PBEsol on r2SCAN geometries predicts that an extra Co atom in amorphous SiO2 of low density (charge +1, Fermi level at mid-gap, mean over cells' lowest sites) (remark: not checked against measurements; the glass is a bond-switching model) has an E<sub>sol</sub> vs. bulk Co of 3.60 eV and a solution energy relative to an isolated Co atom of -2.22 eV.
ωB97M-V/SMD//B3LYP-D4 gives the third transition state in the aqueous cleavage of the Si-H bond of Si(SiH3)2(OH)-H (a cluster model of silicon) by water (helped by NH3) (3 further explicit waters, etchant at 1 mol/L, associative path; at this point: H transfer) an IAO atomic charge at the Si centre of 1.05 e and an IAO charge on the leaving H of -0.41 e.
r2SCAN+rVV10 predicts that the reaction GeH4(g) → GeH3* + H* (dissociative adsorption; GeH3 goes to the Ga atom and H to the Sb atom) at two bonded surface atoms (bare Ga and bare Sb) on clean GaSb(110) (1.58 nm² cell) (remark: this method missed its lab check on barriers) has a surface reaction barrier from the adsorbed reactant, E<sub>act</sub> of 1.01 eV, an energy of the transition state above the separated reactants of 0.67 eV, a reverse activation barrier E<sub>a</sub>(rev) of 0.72 eV and an overall kinetic barrier (largest cumulative energy climb between any state and a later one) of 1.01 eV.
transition-state theory on r2SCAN+rVV10 predicts that the reaction SiCl3* → SiCl2* + Cl* (decomposition of an adsorbed fragment; the group's Cl moves to a surface Si atom that is two bonds from its site, and its Si atom bonds to a surface Si atom that is bonded to its site) at two neighbouring rebonded atoms at a step's foot (Si-SiCl3 and Si-Cl) on otherwise clean silicon (001) surface with (2×1) terraces separated by rebonded SB steps (4.73 nm² supercell) (remark: this method missed its lab check on barriers; a bare dimer is flat rather than buckled in some state; its electronic state is in doubt; the steps were kept buckled, though a level form with spins is lower in some methods) has a log10 of the rate constant in s⁻¹ at 400 °C of 7.0, a log10 of the rate constant in s⁻¹ at 600 °C of 8.4, a log10 of the rate constant in s⁻¹ at 800 °C of 9.3 and a log10 of the rate constant in s⁻¹ at 1000 °C of 9.9.
PBEsol on HSE06 geometries gives Hf on Zr's site next to Y on Zr's site in monoclinic ZrO2 in P21/c (charge +1, spin 1, about C1 symmetry, nucleus: O with 3 Zr at 2.09 to 2.40 Å and 1 O at 2.26 Å, 2.68 Å from the atom with the most spin) an a<sub>iso</sub>(¹⁷O) of -22.2 MHz, an anisotropic part b of the ¹⁷O hyperfine interaction (A∥ = a<sub>iso</sub> + 2b) of -26.8 MHz, a C<sub>Q</sub>(¹⁷O) of -5.51 MHz and a Voronoi atomic spin population ρ of 0.496 electrons.
RPBE on rescaled r2SCAN geometries predicts that an unsupported (0001) film with a thickness of 1.28 nm, made of hexagonal WC in P-6m2 (ordered array of 6.8 hydrogen adatoms per nm² on the upper face of 9 atomic layers ending in tungsten on both sides) (remark: not checked against measurements) has a hydrogen adsorption energy ΔE<sub>ads</sub> per adatom (referenced to ½ H<sub>2</sub>, negative if favorable, without zero-point correction) of -0.63 eV.
HSE06 predicts that a Nb substitutional on Al (Nb<sub>Al</sub>) in α-Al<sub>2</sub>O<sub>3</sub> in R-3c (charge -1, spin 3/2, about C3 symmetry, nucleus: Nb with 6 O at 2.11 to 2.16 Å, part of the defect and with the most spin) has a Voronoi atomic spin population ρ of 2.192 electrons, a N<sub>s</sub>↑ − N<sub>s</sub>↓ in the atom's PAW sphere of 0.014 electrons, a PAW-sphere p spin population of the atom of 0.017 electrons and an atomic d spin population ρ<sub>d</sub> (PAW sphere) of 2.136 electrons.
HSE06 gives Ag_Mo in free-standing monolayer 2H-MoSe<sub>2</sub> (remark: not checked against measurements) a formation energy of the neutral defect referenced to fcc Ag and bcc Mo of 5.99 eV.
rev-vdW-DF2 predicts that the reaction CH3CH2I* → CH2CH2I* + H* on Mo(110) precovered with 5.3 I per nm² (1.12 nm² cell) (remark: the barrier may be too high, as the path starts above the reactants' lowest state; the saddle is mainly another motion than the bond's breaking; further bonds break past the saddle) has a length of the breaking C-H bond in the transition state of 1.17 Å, an absolute value of the transition-state imaginary frequency, frozen slab of 66 1/cm, a net adsorbate charge at the transition state from Bader analysis of -0.34 e and a ZPE(TS) − ZPE(reactant state) of -0.12 eV.
optB88-vdW on rev-vdW-DF2 geometries gives an ordered monolayer of the amine C12H27N (R-NH2 → RNH2*, R = dodecyl) on adsorbate-free ZrN(100) (molecular coverage 4.77 nm⁻², 1 per periodic cell) (remark: this kind of calculation missed its lab check; such changes were mostly too negative; noisy by about 0.05 eV; its size may be too small, as electrons can leak through the layer) a work function shift relative to the uncoated surface of -1.13 eV.
rev-vdW-DF2 gives an ordered monolayer of the alcohol C12H26O (R-OH → RO* + ½ H2, R = dodecyl) on adsorbate-free TiN(100) (molecular coverage 3.74 nm⁻², 1 per periodic cell) (remark: this kind of calculation missed its lab check) a molecular layer thickness, taken as the vertical distance from the uncoated surface's top atom to the layer's top atom, H not counted of 11.6 Å.
LDA on r2SCAN+rVV10 geometries predicts that a short-circuited Pt(111)/wurtzite Al<sub>0.67</sub>Sc<sub>0.33</sub>N(0001)/Pt(111) capacitor (8 cation planes thick, ordered alloy with zigzag chains of the rarer cation, fcc Pt strained to fit the film, abrupt single-domain model, with Sc in place of all the outermost cations at its top interface, polarized toward the top interface) (remark: not checked against measurements; a band edge may be pinned at the Fermi level) has a ΔΦ<sub>Bn</sub> (top interface, vs. stoichiometric interface) of 0.76 eV.
HSE06 gives interstitial As (As<sub>i</sub>) in zinc-blende GaAs (M<sub>tot</sub> = 0 μ_B at q = +1, M<sub>tot</sub> = 1 μ_B at q = 0, metastable state at q = +1) (remark: such energies were too low in their lab check) a vertical PL energy, conduction band electron captured by the defect at q = +1 of 0.81 eV, an E<sub>abs</sub> for electron photoemission to the conduction band from q = 0 (vertical) of 1.16 eV, an E<sub>em</sub>^vert (h⁺ capture, initial q = 0) of 0.19 eV and a vertical photoionization energy for hole emission from charge state +1 of 0.54 eV.
HSE06-D3(BJ)//r2SCAN+rVV10 gives the reaction Sn-O-H* + SiMe3(NMe2) → Sn-O-SiMe3* + HNMe2 (next cycle's ligand exchange; following O-H* + SnCl4 → O-SnCl3* + HCl and then O-SnCl3* + H2O → O-SnCl2(OH)* + HCl and then O-SnCl2(OH)* + H2O → O-SnCl(OH)2* + HCl and then O-SnCl(OH)2* + H2O → O-Sn(OH)3* + HCl; the grafted Sn is bonded to one O and one OH of the surface) on (101) face of α-cristobalite (SiO<sub>2</sub>) bearing 4.9 single silanols (≡Si–OH) per square nanometre (cell area 1.63 nm²) (remark: not checked against measurements; the reference surface relaxed to a lower form; the starting fragment isn't quite the equation's) a reaction energy with reactants and products at infinite separation of -0.88 eV, a reaction energy from isolated reactants to adsorbed products (before desorption) of -1.19 eV and an energy required to desorb the gaseous product of 0.31 eV.
HSE06 (partly with r2SCAN force constants) + T-matrix and Boltzmann transport predicts that a Fe interstitial defect (Fe<sub>i</sub>) in 2H-AlN (q = +3, spin 1/2, defects at 1×10²⁶ m⁻³, phonon-electron scattering omitted, mean over crystal directions) (remark: the same calculation in r2SCAN missed its lab check on dopants that give free carriers; the defect's scattering is probably a little low; leaves out scattering by the defect's spin or reorientation) has a κ<sub>ph</sub> at 300 K for a 20 nm phonon-boundary scattering length of 25.4 W/m·K, a κ<sub>ph</sub> at 300 K for a 100 nm phonon-boundary scattering length of 50.2 W/m·K and a κ<sub>ph</sub> at 300 K for a 1000 nm phonon-boundary scattering length of 89.3 W/m·K.
HSE06-D3(BJ) on r2SCAN+rVV10 geometries gives a parallel bilayer of GeI2 midway between AbC AbC and AbC BcA stacking (sites lettered from the bottom, anions in capitals) (remark: not checked against measurements; sensitive to the layer spacing, which this method didn't relax) a bilayer energy minus that of the AbC AbC stacking sequence of 25.52 meV per unit cell.